Calculated properties

ωB97X-D3(BJ) gives gaseous FeS (name: iron monosulfide) a Fe–S separation of 2.001 Å.